Simulation summary

* amorphous In-Zn oxide (In:Zn = 2:1), O atom (bonded to 2 In and 2 Zn; 3.74 Å from the defect) at an O vacancy holding two H (charge 0; as two H on metals; the missing O was bonded to 2 In and 2 Zn; nearest metals In at 2.1 Å, Zn at 2.2 Å, Zn at 2.3 Å, In at 2.3 Å and Zn at 3.3 Å): DFT-r2SCAN (remark: such values missed their lab check; a learned potential made the glass) C_Q(¹⁷O) 2.52 MHz, electric-field-gradient (EFG) asymmetry η 0.77